Task: estimate the r2SCAN with HSE06 band edges result for yttrium oxyfluoride (Pnma, no. 62).
Answer: p-type doping limit above the VBM 1.70 eV and n-type doping limit (E_CBM − EF) 1.06 eV

Q: What does r2SCAN with HSE06 band edges give for SrMgSbF (P4/nmm, no. 129)?
A: The p-type doping limit above the VBM is -0.14 eV.